We ran r2SCAN meta-GGA on BaCa2Zn3 (#123) and found that its real part of the dielectric function at 633 nm is -8.9 and its ε_2 at 633 nm is 10.

We ran r2SCAN+U on NaFePO4 (Pnma) and found that its density-of-states mass of conduction electrons is 33 m_e, its conduction band effective density of states N_c at 300 K is 4.7e+21 cm^-3, its energy separation to the next conduction band of the same spin is 0.00 eV, its effective hole mass is 28 m_e, its hole DOS mass m_dh is 19 m_e and its effective valence band density of states (300 K) is 2.1e+21 cm^-3.

We ran r2SCAN meta-GGA on Ca3PdSn3Ge2 (P-62m) and found that its unscreened plasma energy of the conduction electrons is 4.30 eV, its smallest principal Drude plasma energy ħω_p is 3.57 eV, its energy of the lowest plasmon mode is 13.16 eV, its −ε_1/ε_2 at 633 nm is 0.12, its absorptance averaged over the solar spectrum in the opaque limit is 43 % and its fraction of daylight transmitted by a 10-nm-thick film is 24 %.

We ran r2SCAN meta-GGA on MgRh2Al2 (P4/mbm) and found that its average volume per atom is 15 Å3/atom.

When Eu7H12Br2 (#174) is calculated with r2SCAN meta-GGA, the density-of-states mass of conduction electrons is 4.3 m_e, the conduction band effective density of states N_c at 300 K is 2.2e+20 cm^-3, the energy separation to the next conduction band of the same spin is 0.02 eV, the E_CBM(opposite spin) − E_CBM is 0.62 eV, the hole DOS mass m_dh is 45 m_e and the effective valence band density of states (300 K) is 7.5e+21 cm^-3.

When La6Zn5Ga (#65) is calculated with r2SCAN meta-GGA, the real part of the dielectric function at 633 nm is -4.4 and the ε_2 at 633 nm is 21.

We ran r2SCAN meta-GGA on LaYSbO2 (#107) and found that its La 5d orbital occupancy per atom is 1.4, its lanthanum 5d band centre (filled states only, Fermi level at zero) is -4.00 eV, its La 4f orbital occupancy per atom is 0.2, its lanthanum 4f band centre (filled states only, Fermi level at zero) is -3.33 eV, its Y 4d orbital occupancy per atom is 1.4 and its yttrium 4d band centre (filled states only, Fermi level at zero) is -4.01 eV.

When Co2Cu (#164) is calculated with r2SCAN meta-GGA, the magnetic moment at the Co site is 1.90 μB.